Computed values

## MnRh4Zn3 (Pmmm)
DFT-r2SCAN results
reflectance (λ = 450 nm): 53 %
reflectance (λ = 550 nm): 51 %
reflectance (λ = 633 nm): 53 %
reflectance (λ = 650 nm): 53 %